Computed values

compound  symmetry  method  shortest Ga–X distance (X in the first shell) [Å]  maximum first-shell bond length around gallium [Å]
GaAlN2  Cm  DFT (PBE)  1.954  1.976